{"compound": "P-for-Si substitution in the near-interface region of SiO₂ on polar-oriented 4H-SiC", "system": "2.3 Å into the amorphous SiO2 from interface 2, the C face, (000-1), of 4H-SiC against SiO2, at a site bonded to 1 C + 3 O, Fermi level at the VBM of 4H-SiC, against black P and Si", "method": "DFT (r2SCAN)", "remark": "one site in one model; not checked against measurements", "formation energy, charge state 0 [eV]": 4.37, "formation energy, charge state -1 [eV]": 6.23}
{"compound": "near-interfacial O_i defect in an a-HfO₂/a-InGa₃Zn₂O₈ stack", "system": "depth 0.7 Å in a-HfO₂ from interface 1, 1 O bonds at charge +2, 2 Hf + 2 Zn bonds at charge -2, Fermi level at the a-InGa₃Zn₂O₈ valence-band maximum, referenced to O₂ molecules", "method": "HISS", "remark": "one site in one model; its depth differs with its charge; not checked against measurements", "formation energy, charge state +1 [eV]": -1.25}
{"compound": "interstitial O in amorphous In-Ga-Zn oxide (In:Ga:Zn = 1:1:2)", "system": "at a site where it rests at charge 0 as a peroxide ion, with O bonded to Ga at 1.93 Å, Zn at 2.04 Å, and O bonded to Ga at 1.89 Å, Zn at 1.97 Å, Fermi level at the conduction band minimum, against ½O2", "method": "DFT (r2SCAN)", "remark": "a learned potential made the glass; not checked against measurements, and a related check on crystals missed; a single hole may be bound too weakly; one site in one model", "formation energy of the defect in the -1 charge state [eV]": -0.66}
{"compound": "S at the O site near the interface of a-SiO₂ on ML MoS₂", "system": "4.1 Å into the amorphous SiO2 from interface 2, at a site bonded to 2 Si, Fermi level at the VBM of monolayer MoS2, against orthorhombic S8 and O2 molecules", "method": "HISS", "remark": "one site in one model; not checked against measurements", "formation energy, charge state 0 [eV]": 3.48}
{"compound": "amorphous gallium zinc oxide (Ga:Zn = 5:1 in atomic ratio) with interstitial oxygen", "system": "site whose relaxed geometry at charge 0 is a peroxide anion, neighbors Ga at 1.92 and 2.02 Å for one O, Zn at 1.99 Å and Ga at 2.05 Å for its partner, EF at the bottom of the conduction band, ½O₂ as reference", "method": "DFT (r2SCAN)", "remark": "a learned potential made the glass; not checked against measurements, and a related check on crystals missed; one site in one model", "formation energy of the defect in the 0 charge state [eV]": 1.33, "formation energy of the defect in the -2 charge state [eV]": -1.95}
{"compound": "vacant Si site near the boundary between HfO₂ and a Si(001) substrate", "system": "4.6 Å into the Si from interface 2, the lower (001) face of Si against HfO2, at a site bonded to 4 Si, Fermi level at the VBM of Si, against Si", "method": "HISS", "remark": "one site in one model; a nearby site is lower; a lower state of another sort isn't counted; the defect moves or rebonds away from this site; not converged with the cell's size; not checked against measurements", "formation energy, charge state -1 [eV]": 5.05}
{"compound": "SiCH3 adsorbed on Si-terminated Mo5Si3(110)", "method": "r²SCAN+rVV10//rev-vdW-DF2", "remark": "the same calculation in rev-vdW-DF2 missed its lab check", "formation energy taking CH₄(g), SiH₄(g) and H₂(g) as reference states [eV]": -0.45}
{"compound": "V_O+H complex in a-InWO with In:W = 14:1", "system": "average over sites, Fermi energy at the conduction band bottom, with respect to ½O₂ and ½H₂", "method": "DD-PBE0", "remark": "a learned potential made the glass; not checked against measurements; single trapped electrons weren't searched, and may be lower in hybrids", "formation energy of the defect in the +1 charge state [eV]": 2.91}
{"compound": "SiClCH₂CHCH₂ on the mixed cobalt/silicon-terminated CoSi₂ (110) surface", "method": "rev-vdW-DF2", "remark": "this method missed its lab check; the surface itself rearranges", "reaction energy of formation from gaseous CH₄, SiH₄, HCl and H₂ [eV]": 0.35}
{"compound": "adsorbed NH₂ on Ir(111) with preadsorbed CH₂CHCH₂ at 1.9 per nm²", "system": "simulation cell of 1.03 nm² in the surface plane", "method": "rev-vdW-DF2", "remark": "this method missed its lab check on clean surfaces", "formation energy relative to NH₃(g) and H₂(g) [eV]": -0.30, "ΔΔE_ads vs. clean surface (positive = weaker binding) [eV]": 0.20}
{"compound": "Hf(NH3)I4 adsorbed on Hf/N-terminated HfN(100)", "method": "rev-vdW-DF2", "remark": "this method missed its lab check", "formation energy relative to Hf(s), HI(g), NH₃(g) and H₂(g) [eV]": -10.77}
{"compound": "Cu(cyclo[CH2CH2CHCHCH2CHCHCH]) adsorbed on Al/Cu-terminated θ-CuAl2(101)", "method": "r²SCAN+rVV10//rev-vdW-DF2", "remark": "the same calculation in rev-vdW-DF2 missed its lab check", "formation energy (reference species: Cu(s), CH₄(g), H₂(g)) [eV]": 8.65}
{"compound": "amorphous indium gallium oxide (In:Ga = 1:5 in atomic ratio) with interstitial oxygen", "system": "at a site where it rests at charge 0 as a peroxide ion, with O bonded to Ga at 1.86 Å, Ga at 2.35 Å, and O bonded to Ga at 2.04 Å, Ga at 2.19 Å, In at 2.32 Å, Fermi level at the conduction band minimum, against ½O2", "method": "hybrid DFT (HSE06)", "remark": "a learned potential made the glass; not checked against measurements, and a related check on crystals missed; one site in one model; includes a lasting rearrangement of the glass", "formation energy of the defect in the 0 charge state [eV]": 0.85, "formation energy of the defect in the -2 charge state [eV]": -1.89}
{"compound": "near-interfacial O_i defect in an a-HfO₂/a-SiO₂ stack", "system": "2.1 Å into the amorphous HfO2 from interface 2, bonded to 1 Hf + 1 Si at charge 0, bonded to 2 Hf + 1 Si at charge -2, Fermi level at the VBM of amorphous HfO2, against O2 molecules", "method": "hybrid DFT (HSE06)", "remark": "one site in one model; its depth differs with its charge; not checked against measurements", "formation energy, charge state -1 [eV]": 2.68, "formation energy, charge state -2 [eV]": 4.32}
{"compound": "adsorbed OH on Mo(321) with preadsorbed N(CH₃)₂ at 3.6 per nm²", "system": "simulation cell of 1.11 nm² in the surface plane", "method": "RPBE//rev-vdW-DF2", "remark": "the same calculation in rev-vdW-DF2 missed its lab check on clean surfaces", "formation energy relative to H₂O(g) and H₂(g) [eV]": -0.88, "ΔΔE_ads vs. clean surface (positive = weaker binding) [eV]": 0.57}
{"compound": "atomic Ir adsorbed on Al/Ir-terminated IrAl(110) precovered with 4.9 AlCl per nm²", "system": "simulation cell of 1.02 nm² in the surface plane", "method": "optB88-vdW//rev-vdW-DF2", "remark": "the same calculation in rev-vdW-DF2 missed its lab check on clean surfaces; the layer rearranges into a higher form than its reference, and a lower one may exist", "formation energy relative to the Ir bulk phase [eV]": -0.24, "ΔΔE_ads vs. clean surface (positive = weaker binding) [eV]": -1.79}
{"compound": "cyclo[C(O)CH2CH2CCHCH2CH2CH] adsorbed on Pt(111)", "method": "optB88-vdW//rev-vdW-DF2", "remark": "the same calculation in rev-vdW-DF2 missed its lab check", "formation energy taking H₂O(g), CH₄(g) and H₂(g) as reference states [eV]": 7.30}
{"compound": "Mo(N(CH3)2)3 adsorbed on Si-terminated tetragonal MoSi2(112) precovered with 1.2 N(CH3)2 per nm²", "system": "1.65 nm² cell", "method": "RPBE//rev-vdW-DF2", "remark": "the same calculation in rev-vdW-DF2 missed its lab check on clean surfaces", "formation energy relative to Mo(s), CH₄(g), NH₃(g) and H₂(g) [eV]": 6.45, "ΔΔE_ads vs. clean surface (positive = weaker binding) [eV]": 0.10}
{"compound": "CH3NCH adsorbed on Si-terminated IrSi(011) (axes b < a < c) precovered with 7.6 Si per nm²", "system": "1.57 nm² cell", "method": "RPBE//rev-vdW-DF2", "remark": "the same calculation in rev-vdW-DF2 missed its lab check on clean surfaces", "formation energy taking CH₄(g), NH₃(g) and H₂(g) as reference states [eV]": 1.80, "ΔΔE_ads vs. clean surface (positive = weaker binding) [eV]": -0.62}
{"compound": "ring-closed C(CHCH₂)CHCHCHCH adsorbed on the aluminum-terminated (101̄1) face of Ni₂Al₃", "method": "r²SCAN+rVV10//rev-vdW-DF2", "remark": "the same calculation in rev-vdW-DF2 missed its lab check", "formation energy relative to CH₄(g) and H₂(g) [eV]": 6.63}
{"compound": "Hf on Zn's site near the interface of amorphous HfO2 on amorphous InGaZn4O7", "system": "0.2 Å into the amorphous HfO2 from interface 1, at a site bonded to 4 O, Fermi level at the VBM of amorphous InGaZn4O7, against hcp Hf and hcp Zn", "method": "HISS", "remark": "one site in one model; a hybrid's energy for a metal is a doubtful reference; not checked against measurements", "formation energy, charge state +2 [eV]": -11.46}
{"compound": "ZrCpCl adsorbed on Al-terminated D023-ZrAl3(110)", "method": "rev-vdW-DF2", "remark": "this method missed its lab check", "formation energy relative to Zr(s), CH₄(g), HCl(g) and H₂(g) [eV]": 1.71}
{"compound": "Ga interstitial near the interface of noncrystalline SiO₂ on noncrystalline InGaZnO₄ (model 2)", "system": "0.5 Å into the amorphous InGaZnO4 from interface 2, bonded to 5 O at charge +3, bonded to 1 In + 3 O at charge +1, Fermi level at the VBM of amorphous InGaZnO4, against α-Ga", "method": "HISS", "remark": "one site in one model; includes a wider rearrangement of the stack; the defect moves or rebonds away from this site; its depth differs with its charge; a hybrid's energy for a metal is a doubtful reference; not checked against measurements", "formation energy, charge state +3 [eV]": -10.00}
{"compound": "vacant Ge site near the boundary between SiO₂ and a Ge(001) substrate", "system": "in Ge, d = 3.4 Å from interface 1, site CN = 4 (Ge), EF − EV(Ge) = 0, referenced to Ge", "method": "HISS", "remark": "one site in one model; not checked against measurements", "formation energy, charge state -4 [eV]": 6.75}